With r2SCAN meta-GGA, we obtain for a sheet of NbSiSe (P4/nmm) (1 layer) an electronic DOS in a window of about ±0.2 eV centered on the Fermi energy of 0.365 states/eV per atom.